[PBEsol ΔSCF on r2SCAN+rVV10 geometries] AlN(10-10), with one NH2 on each top Al and one H on each top N, B atom (bonded to 3 Cl, and to N of the surface) of intact adsorbed BCl3, coverage 1.08 per nm² (remark: not checked against measurements): ΔBE(B 1s) vs. gas-phase BCl3 (reference B bonded to 3 Cl) = -3.25 eV
[r2SCAN ΔSCF] MgO [Fm-3m], Al on Mg's site next to B on Mg's site, charge +2, atom: B with 3 O at 1.41 Å and 3 Mg at 2.44 to 2.45 Å, part of the defect (remark: such values missed their lab check, which had only other elements): B 1s core-level shift with respect to B_Mg in the +1 charge state = 0.27 eV, initial-state contribution to the B 1s core-level shift relative to substitutional B on the Mg site in charge state +1 = 0.25 eV, core-hole screening contribution to the B 1s binding-energy shift with respect to substitutional B_Mg with charge +1 = 0.02 eV
[PBEsol ΔSCF on r2SCAN+rVV10 geometries] bare, unpassivated amorphous Al2O3, B atom (bonded to 3 Cl, and to O of the surface) of intact adsorbed BCl3, coverage 0.90 per nm² (remark: not checked against measurements; one small patch, and a learned potential made the glass; at best metastable, as a reacted form is lower; a bond of the surface opens): ΔBE(B 1s) vs. gas-phase BCl3 (reference B bonded to 3 Cl) = -0.83 eV
[RPBE ΔSCF on r2SCAN+rVV10 geometries] clean W(110), B atom (in BCl2; bonded to 2 Cl, and to 3 W of the surface) of the adsorbed product of the step BCl3 → BCl2* + Cl*, coverage 0.88 per nm² (remark: not checked against measurements; the product may have lower forms): B 1s BE shift from B with 3 bonded Cl neighbors in BCl3 vapor (WF of the adsorbate-free surface added) = -5.26 eV
[PBEsol ΔSCF on r2SCAN+rVV10 geometries] clean Ta(110), B atom (in BCl; bonded to Cl, and to 4 Ta of the surface) of reacted BCl3 (split into BCl (on Ta) and 2 × Cl (on Ta)), coverage 0.81 per nm² (remark: not checked against measurements; other products may be lower): B 1s BE shift from B with 3 bonded Cl neighbors in BCl3 vapor (WF of the adsorbate-free surface added) = -6.57 eV